- monoclinic K6Li5TlBa5Zn6GeF36 in Cm: DFT-r2SCAN total magnetic moment per atom 0.00 μ_B/atom
- triclinic CaY7SbSi3O20 in P1: DFT-r2SCAN total magnetic moment per atom 0.00 μ_B/atom